## cubic SrTiO3 (Pm-3m) with H/(H+O) = 4.17% (2.1×10²¹ cm⁻³), regularly spaced neutral dopants, constrained to the pristine r2SCAN cell, no SO coupling
TASK on r2SCAN geometries results
remark: not checked against measurements
ΔEV on doping (host-core aligned): -0.103 eV
VBM spectral weight: 80 %
atom-projected weight of H at the valence band edge EV: 0.0 %
energy shift of the bottom of the conduction band on doping, with the cores of the host atoms lined up: 0.181 eV
unfolded weight at the conduction band edge Ec: 99 %
H share of the CB edge: 0.0 %